First-principles data

Q: What does r2SCAN meta-GGA give for C on O's site next to a vacancy of O in monoclinic ZrO2 in P21/c (charge 0, on the O site with 3 Zr at 2.05 to 2.16 Å and the O site with 4 Zr at 2.15 to 2.27 Å, atom: Zr with 5 O at 2.07 to 2.32 Å and 1 C at 2.09 Å, 2.1 Å from the defect)?
A: The Bader charge of Zr (ground state) is 2.44 e and the change in the Bader charge of Zr (from the perfect crystal) is -0.22 e.